Simulation summary

[r²SCAN+U] Ca2HfVO6 [#14]: bulk modulus = 181 GPa
[r²SCAN+rVV10] RuBrF3 [#65]: distance to the next valence band of its spin = 0.04 eV
[DFT-r2SCAN] Zr4Co [#87]: nearest neighbours (Zr–Co) = 2.78 Å
[r²SCAN shifted to the HSE06 gap] RbSe2IO8 [#12]: refractive index at 589 nm (at 27° from c) = 1.72, refractive index at 589 nm (along b) = 2.03, refractive index at 589 nm (at 55° from a) = 2.06
[DFT-r2SCAN] VCrRu [#129]: formation energy = -0.12 eV/atom
[DFT-r2SCAN] CaRuAl11 [#12]: states at the Fermi level per eV per atom of its element (Ca 3d) = 0.27, states at the Fermi level per eV per atom of its element (Ru 4d) = 0.55, states at the Fermi level per eV per atom of its element (Al 3p) = 0.23
[DFT-r2SCAN] SrPdCuSb2 [#129]: wavelength (dip in reflectance) = 500 nm, reflectance (dip in reflectance) = 29 %
[DFT-r2SCAN] Y3NiRh2In3 [#189]: formation energy = -0.76 eV/atom
[DFT-r2SCAN] Fe2NiP [#82]: shear modulus = 72.5 GPa, Young's modulus = 192 GPa, Poisson ratio = 0.32, density = 7.52 g/cm³, hydrostatic bulk modulus = 180 GPa, universal anisotropy index = 0.32
[DFT-r2SCAN] La3RhIrPtSn3 [#174]: states at Fermi level with spin-orbit coupling = 0.51 per eV per atom
[r²SCAN+U] CoAs2Te2O10 [P-1]: magnetic moment = 0.00 μB/atom
[DFT-HSE06] K3ErSc2Te6 [C2/m] (remark: 4f levels left out): calculated band gap = 1.67 eV